Simulation summary

r2SCAN + T-matrix and Boltzmann transport predicts that phosphorus at an interstitial site in cubic BAs (F-43m, cubic) (+1 charge state, excluding phonon scattering by free carriers) (remark: this method missed its lab check on dopants that give free carriers; rough, as it's largely extrapolated to long waves) has a lattice thermal conductivity at 300 K (1e21 defects/cm³) of 18.8 W/(m K).
rev-vdW-DF2 gives AlH$_3$(N(CH$_3$)$_3$) surface species on Al/Ru-terminated RuAl(110) (remark: this method missed its lab check) an adsorption energy (negative if bound) of -3.71 eV and a formation energy (against Al(s), CH4(g), NH3(g) and H2(g)) of -1.10 eV.
r2SCAN gives a Zn atom (bonded to 4 O; to 5 O without the defect; 2.63 Å from the defect) at an O vacancy with one H 2.3 Å away (charge -1; as H on metal; the missing O was bonded to 1 In, 1 Ga and 1 Zn; the metals nearest to the vacant site are Ga at 1.6 Å, In at 1.8 Å, Zn at 2.6 Å, Zn at 2.9 Å and Ga at 3.4 Å) in amorphous In-Ga-Zn oxide (In:Ga:Zn = 2:1:1) (remark: such values missed their lab check; a learned potential made the glass; metals trap two of the electrons, and in HSE06 such forms are almost never as stable as charge +1) a quadrupole coupling C_Q of ⁶⁷Zn of 32.9 MHz and a field-gradient asymmetry η of 0.48.
r2SCAN gives a Ga atom (bonded to 4 O; to 5 O without the defect; 2.38 Å from the defect) at an O vacancy (charge +2; the missing O was bonded to 3 Ga; nearest metals Ga at 2.2 Å, Ga at 2.3 Å, Ga at 2.4 Å, Ga at 2.9 Å and Ga at 3.3 Å) in amorphous Ga-Zn mixed oxide with a molar Ga-to-Zn ratio of 5:1 (remark: such values missed their lab check; a learned potential made the glass) a quadrupole coupling C_Q of ⁷¹Ga of 15.0 MHz and a field-gradient asymmetry η of 0.37.
HISS predicts that missing O atom near the interface of an Al$_2$SiO$_5$ film on GaN(0001) (1.1 Å into the amorphous Al2SiO5 from interface 2, the N face, (000-1), of GaN against Al2SiO5, total charge +1, reaction: H in the O vacancy → the vacancy + H on a nearby anion) (remark: one path at one site in one model; may include a change elsewhere in the stack; not checked against measurements) has a forward barrier of 2.25 eV, a reverse barrier of 2.03 eV and a reaction energy (final less initial state) of 0.22 eV.
BEEF-vdW on rescaled rev-vdW-DF2 geometries predicts that migration of atomic oxygen into the Rh(211) stepped surface (O coverage 9.9 nm⁻² (7 per cell), least strongly bound atom, lowest-energy adsorption site → lowest-energy subsurface site (depth ≤ 2.15 Å), others stay on the surface) (remark: not checked against measurements; the saddle leads to a state with another adatom moved) has an overall barrier (without zero-point energy) of 1.18 eV.
rev-vdW-DF2 predicts that BH$_2$ adsorbed on the (111) surface of Ir precovered with 2.5 Me-amd per nm² (1.61 nm² cell, Me-amd: N,N'-dimethylacetamidinate) (remark: this method missed its lab check on clean surfaces) has a formation energy (against BH3(g) and H2(g)) of -2.11 eV.
r2SCAN on r2SCAN+rVV10 geometries predicts that a surface N atom (bonded to Ga, and to C of the adsorbate; 1.9 Å above the adsorbate-free surface's top heavy atom) beside reacted W(CO)6 (split into C6O5W (on Ga and N) and O (on Ga)) on bare GaN(10-10) (coverage 1.01 per nm²) (remark: other products may be lower) has a Bader charge of N (ground state) of -1.45 e and a Bader charge of N (with the core hole, counting its charge) of -1.24 e.
PBEsol on r2SCAN geometries predicts that vacancy-mediated tungsten diffusion in cubic RuSi (Pm-3m, cubic) (Ru sublattice, paired with V_Ru, rich limits at the elemental references or the onset of spontaneous vacancy formation, other compounds not considered) (remark: the same calculation in r2SCAN missed its lab check; may not be converged with the cell's size; diffusion in real samples may be far faster) has an activation energy of diffusion with equilibrium vacancies (Ru-rich) of 5.27 eV and an activation energy of diffusion with equilibrium vacancies (Si-rich) of 4.35 eV.
HSE06 on r2SCAN geometries predicts that Si substituting for As at the As-core Lomer edge dislocation in cubic GaAs (F-43m, cubic) (Burgers vector 1/2⟨110⟩, line along ⟨110⟩, glide plane (001), core structure: 5/7 ring, one defect per 16.0 Å of line) (remark: the same calculation in r2SCAN missed its lab check in Si; includes the potential of a charged line, which depends on the cell; the crystal between the cell's cores is strongly sheared) has a binding energy to the dislocation (positive if they attract, Fermi level 0.28 eV above the valence band) of 0.83 eV and a binding energy to the dislocation (positive if they attract, Fermi level 0.69 eV above the valence band) of 0.83 eV.
PBE0-D3(BJ)/SMD//B3LYP-D4 with no outer waters and a literature proton hydration energy predicts that the acid dissociation [Pb(C$_2$H$_6$O$_7$P$_2$)(H$_2$O)$_3$] ⇌ [Pb(C$_2$H$_5$O$_7$P$_2$)(H$_2$O)$_3$]⁻ + H⁺ in water (ligand, in any protonation state: 1-hydroxyethane-1,1-diphosphonate) (remark: the same calculation in ωB97M-V/SMD missed its lab check; the method's mean absolute error on like measurements is 4.1 log units) has a pKa at 25 °C of 8.4.
r2SCAN with half a core hole predicts that an O atom (neighbours Ga at 1.81 Å (which has 4 O), Zn at 1.90 Å (4 O), Zn at 1.90 Å (4 O); 3.13 Å from the defect) at an O vacancy (charge +2; the missing O was bonded to 2 Ga and 2 Zn; nearest metals Ga at 2.1 Å, Zn at 2.2 Å, Ga at 2.4 Å, Ga at 3.5 Å and Zn at 3.5 Å) in amorphous Ga-Zn mixed oxide with a molar Ga-to-Zn ratio of 2:1 (broadened by 1 eV, energy scale aligned to the experimental peak of ZnO) (remark: such values missed their lab check; a learned potential made the glass; includes a lasting rearrangement of the glass) has an onset of the O K-edge absorption (where the cross-section reaches 0.25 Mb) of 532.25 eV, a centroid of the O K-edge absorption (over 528 to 548 eV) of 539.17 eV and a peak energy of the O K-edge absorption (the only peak) of 537.9 eV.
rev-vdW-DF2 predicts that the reaction Cu(hfac)(cod)* → Cu(cyclo[CH2CH2CHCHCH2CHCHCH])(hfac)* + H* on Al/Cu-terminated θ-CuAl2(101) (cod: 1,5-cyclooctadiene, hfac: hexafluoroacetylacetonate) (remark: this method missed its lab check; it probably has a faster way to split; further bonds break past the saddle) has an activation barrier from the adsorbed reactant of 1.24 eV and an energy of the transition state relative to the gas-phase reactant of -1.19 eV.
PBEsol gives the band of the rock of CH3 bonded to N (mixed with the antisymmetric deformation of CH3 bonded to N; the highest in wavenumber of 3 such; 3 modes per cell) at the reacting site after the step Mg-O-H* + Hf(NMe2)4 → Mg-O-Hf(NMe2)3* + HNMe2 (earlier: MgCp2 binds at O-H and loses Cp as CpH, then H2O replaces the grafted group's Cp with OH, releasing CpH) on α-cristobalite SiO$_2$(101) surface with 4.9 single silanol groups per nm² (slab model with a cell area of 1.6 nm²) (remark: such values missed their lab check in r2SCAN+rVV10; the product may have lower forms) a harmonic wavenumber (intensity-weighted mean) of 1229 cm-1.
HISS gives O vacancy in amorphous Sn–Zn–O with a cation ratio Sn:Zn of 1:2 (E$_F$ at the CBM, referenced to ½O$_2$) (remark: a learned potential made the glass; not checked against measurements; some of its traps are shallow in r2SCAN, and may ionise in a larger cell) a standard deviation over sites of the formation energy (charge 0) of 0.39 eV.
PBEsol on rescaled r2SCAN geometries predicts that an extra Br atom in amorphous Ti37Al27C36 (mean over cells, without zero-point energy) (remark: not checked against measurements; the chain of hops may not join up in DFT; for H in metallic glasses such barriers are mostly above the measured ones; a learned potential made the glass) has an activation energy of permeation (per atom, from Br2 gas) of 2.94 eV.
r2SCAN on r2SCAN+rVV10 geometries predicts that a surface Ti atom (bonded to H and 9 Ti, and to C of the adsorbate; 0.1 Å above the adsorbate-free surface's top heavy atom) beside reacted SiMe3(NMe2) (split into C5H14NSi (on Ti) and H (on Ti)) on pristine Ti(0001) (adsorbed at a surface density of 0.84 × 10¹⁴ per cm²) (remark: other products may be lower) has a Bader charge of Ti (ground state) of 0.48 e and a Bader charge of Ti (with the core hole, counting its charge) of -0.29 e.
PBEsol on HSE06 geometries predicts that a carbon atom occupying an oxygen lattice site neighboring a lutetium atom occupying a hafnium lattice site in monoclinic HfO$_2$ (P2$_1$/c, monoclinic) (charge +2, spin 1/2, on the O site with 3 Hf at a mean 2.08 Å, about C1 symmetry, nucleus: Hf with 6 O at 2.03 to 2.28 Å and 1 C at 2.50 Å, 2.5 Å from the atom with the most spin) (remark: the isotropic part lacks core polarization) has an isotropic ¹⁷⁷Hf hyperfine coupling a of 63.4 MHz and an axial ¹⁷⁷Hf hyperfine coupling b (A∥ = a + 2b) of 6.58 MHz.
HSE06 on r2SCAN geometries predicts that an In atom (bonded to 6 O; 3.72 Å from the defect) at an O vacancy (charge +2; the missing O was bonded to 2 In and 1 Ga; nearest metals Ga at 1.9 Å, In at 2.5 Å, In at 2.8 Å, In at 3.2 Å and In at 3.6 Å) in amorphous In-Ga oxide (In:Ga = 2:1) (remark: such values missed their lab check, which had only other elements; a learned potential made the glass; includes a lasting rearrangement of the glass) has a quadrupole coupling C_Q of ¹¹⁵In of -162 MHz.
RPBE gives a single Mn adatom on bare CoSi2(111), ending in a Si-Co-Si trilayer (remark: the same calculation in r2SCAN+rVV10 missed its lab check on barriers) a hopping diffusion barrier in the easiest direction of 1.215 eV.
DLPNO-CCSD(T)/CBS//B3LYP-D4 plus ωB97M-V/SMD solvation predicts that the breaking of the Si-Si bond in SiH$_2$-SiH$_2$ by OH⁻ in water (amorphous silicon modeled as the ring SiH$_2$(SiH$_2$)$_4$) (associative pathway, 3 additional explicit waters, etchant concentration 1 mol/L) (remark: this method missed its lab check; the change with temperature is unreliable) has a log10 of the Eyring rate per bond in s⁻¹ (80 °C, 1 mol/L of etchant) of 2.8.
HSE06 gives an O vacancy near the interfaces of Hf$_{0.5}$Zr$_{0.5}$O$_2$ over SiO$_2$ on Si(001) (4.6 Å into the amorphous Hf0.5Zr0.5O2 from interface 2, the first interface of SiO2 with Hf0.5Zr0.5O2, at a site bonded to 2 Hf + 1 Zr) (remark: one site in one model; this method missed its lab check) an isotropic Zr-91 hyperfine coupling of the atom with the most spin (charge state +1) of -133.5 MHz.
r2SCAN predicts that a Zn atom (with a share of the trapped electrons; neighbours O at 1.91, 1.94 and 2.07 Å; nearest metal In at 2.66 Å; 1.99 Å from the defect) at an O vacancy with one H 3.5 Å away (charge -1; as H on metal; the missing O was bonded to 1 In and 3 Zn; the metals nearest to the vacant site are In at 1.6 Å, In at 1.8 Å, Zn at 2.0 Å, Zn at 3.6 Å and In at 3.9 Å) in amorphous InGaZnO4 (cooled at 270 K/ps) (remark: a learned potential made the glass; metals trap two of the electrons, and in HSE06 such forms are almost never as stable as charge +1; includes a lasting rearrangement of the glass) has a gain of s electrons in the atom's sphere (relative to the same atom without the defect) of 0.04.
r2SCAN + Landauer transport gives the hcp Zr (21-31) twin boundary (remark: this method missed its lab check; may depend on the cell's size) a specific resistance of 2.92 fΩ m², a mean electron reflection probability of 58.8 % and a Landauer conductance per area of 0.2014 ×10¹⁵ S/m².